{"formula": "Ag₂AlGaS₄", "sg": "I4̄, tetragonal", "xc": "r2SCAN+rVV10", "formation energy from the elements [eV/atom]": -0.81}
{"formula": "Al₂BInSb₄", "sg": "Amm2, orthorhombic", "xc": "BEEF-vdW", "formation energy from the elements [eV/atom]": 0.16}
{"formula": "AsIn₄NSb₂", "sg": "Pm, monoclinic", "xc": "hybrid DFT (HSE06)", "formation energy from the elements [eV/atom]": -0.01}
{"formula": "Pd₃Pt", "sg": "I4/mmm, tetragonal", "xc": "SCAN", "formation energy from the elements [eV/atom]": -0.02}
{"formula": "LiRb₂Sb", "sg": "F4̄3m, cubic", "xc": "DFT (PBEsol)", "formation energy from the elements [eV/atom]": -0.34}
{"formula": "AgAuPt₂", "sg": "P2/m, monoclinic", "xc": "MS-PBEl", "formation energy from the elements [eV/atom]": -0.01}
{"formula": "Nb₂NiPt", "sg": "P4/mmm, tetragonal", "xc": "hybrid DFT (HSE06)", "formation energy from the elements [eV/atom]": -0.45}
{"formula": "BaCoP₂Rh", "sg": "I4̄m2, tetragonal", "xc": "DFT (PBEsol)", "formation energy from the elements [eV/atom]": -0.95}
{"formula": "LiNaRaSe₄Sn", "sg": "I4̄, tetragonal", "xc": "mBEEF", "formation energy from the elements [eV/atom]": -1.28}
{"formula": "CuHg2GaSe3S", "sg": "P1", "xc": "DFT (r2SCAN)", "formation energy from the elements [eV/atom]": -0.43}
{"formula": "Al3GaPSb3", "sg": "Amm2", "xc": "SCAN+rVV10", "formation energy from the elements [eV/atom]": -0.21}
{"formula": "Zr3In3Al2", "sg": "P-62m", "xc": "hybrid DFT (HSE06)", "formation energy from the elements [eV/atom]": -0.40}
{"formula": "AgCoSe₂", "sg": "I4̄2d, tetragonal", "xc": "DFT (PBEsol)", "formation energy from the elements [eV/atom]": -0.04}
{"formula": "Ge₂Ta₂VZr", "sg": "I4mm, tetragonal", "xc": "r2SCAN+SOC", "formation energy from the elements [eV/atom]": -0.40}
{"formula": "As₂CrZr", "sg": "P3̄m1, trigonal", "xc": "DFT-LDA", "remark": "doubtful: it includes the strain energy of another functional's geometry", "formation energy from the elements [eV/atom]": -0.59}
{"formula": "AgBaS₂ScSe", "sg": "Cmcm, orthorhombic", "xc": "vdW-DF", "remark": "doubtful: it includes the strain energy of another functional's geometry", "formation energy from the elements [eV/atom]": -1.64}
{"formula": "ordered W₁.₅Mo₃.₅Ta", "sg": "Immm, orthorhombic", "xc": "rev-vdW-DF2", "remark": "doubtful: it includes the strain energy of another functional's geometry", "formation energy from the elements [eV/atom]": -0.10}
{"formula": "CdCrF₆In", "sg": "P312, trigonal", "xc": "LAK", "remark": "doubtful: it includes the strain energy of another functional's geometry", "formation energy from the elements [eV/atom]": -2.76}
{"formula": "AuIr₃Sr₂", "sg": "R3̄m, rhombohedral", "xc": "hybrid DFT (HSE06)", "remark": "doubtful: it includes the strain energy of another functional's geometry", "formation energy from the elements [eV/atom]": -0.27}
{"formula": "ordered Ti₂Se₀.₅S₀.₅", "sg": "P6̄m2, hexagonal", "xc": "DFT (PBEsol)", "formation energy from the elements [eV/atom]": -0.92}
{"formula": "ZrTaGe2Si2", "sg": "C2/m", "xc": "DFT (r2SCAN)", "formation energy from the elements [eV/atom]": -0.23}
{"formula": "Ag₂Al₂SSe₃", "sg": "C2, monoclinic", "xc": "PET-OMAD-S (machine-learned potential)", "formation energy from the elements [eV/atom]": -0.61}
{"formula": "Cu4ZnAl", "sg": "C2/m", "xc": "BEEF-vdW", "formation energy from the elements [eV/atom]": -0.12}
{"formula": "thortveitite-type indium germanate", "sg": "C2/m, monoclinic", "xc": "DFT (PBEsol)", "formation energy from the elements [eV/atom]": -1.68}
{"formula": "Mg₃SnTe₄", "sg": "P4/mmm, tetragonal", "xc": "vdW-DF", "formation energy from the elements [eV/atom]": -0.72}
{"formula": "Hf3AuAl3Si2", "sg": "P-62m", "xc": "DFT (r2SCAN)", "formation energy from the elements [eV/atom]": -0.56}
{"formula": "W2TiC2Si", "sg": "Amm2", "xc": "MACE-MPA-0 (machine-learned potential)", "formation energy from the elements [eV/atom]": -0.04}
{"formula": "CdMgSSe₂Zn", "sg": "Cc, monoclinic", "xc": "SOGGA11", "formation energy from the elements [eV/atom]": -0.81}
{"formula": "InN₆Sc₂Y₃", "sg": "P2/m, monoclinic", "xc": "PET-MAD-S 1.6 (machine-learned potential)", "formation energy from the elements [eV/atom]": -1.68}
{"formula": "Ga₂SeTe₂", "sg": "Imm2, orthorhombic", "xc": "DFT (PBEsol)", "formation energy from the elements [eV/atom]": -0.36}
{"formula": "AgGa₂SnSr", "sg": "Imm2, orthorhombic", "xc": "hybrid DFT (HSE06)", "remark": "doubtful: it includes the strain energy of another functional's geometry", "formation energy from the elements [eV/atom]": -0.37}
{"formula": "ordered Hg₀.₂₅Mg₀.₇₅O", "sg": "P4̄m2, tetragonal", "xc": "hybrid DFT (HSE06)", "formation energy from the elements [eV/atom]": -2.02}